Computed values

Within r2SCAN meta-GGA, the recoil ejection of GaCl from the surface of amorphous InGaZnO4 slab, bare before 6.0 HCl per nm² were added (kick along the outward normal to the group GaCl as a whole with ligands that it shared with its neighbours, which has 4 Ga-O and 1 Cl-Zn bonds to the surface and whose Ga lies 3.52 Å below the highest atom, 1.16 nm² cell at 0 K) (remark: a learned potential made the glass) is found to have a mean length of its Ga-O bonds to the surface (before the kick) of 1.92 Å, a length of its Cl-Zn bond to the surface (before the kick) of 2.27 Å, a Ga-Cl bond length within the group (before the kick) of 2.43 Å, a total Bader charge of the group (before the kick) of 1.30 e, a Bader charge of the kicked Ga (before the kick) of 1.91 e and a mean Bader charge of the O bonded to it (before the kick) of -1.28 e.